Computed values

Formula, Space group, System, Functional, Calculated energy band gap [eV]
α-NaFeO2-type SrHfN2, #166, -, WC, 0.20
Sn3Se4Te2, C2/m, -, optB88-vdW, 0.00
ordered MoSi0.5Ge0.5, #65, in the unit cell of Ti2SiGe, r²SCAN+rVV10, 0.00
TiSnS3Se, #6, at 8 GPa, LDA (VWN), 0.00